Computed values

Ga$_{4}$Nb$_{5}$ [P6$_{3}$/mcm, no. 193], indium incorporated on the gallium sublattice (In$_{Ga}$) (9-fold site), site fraction 1/16 | rev-vdW-DF2 | density of states within about 0.4 eV of the Fermi level: 0.500 states/eV per atom
Ta$_{3}$TeI$_{7}$ [P6$_{3}$mc, no. 186], 2D slab, 2L | r²SCAN+D3(BJ) (remark: doubtful) | ionization potential: 5.39 eV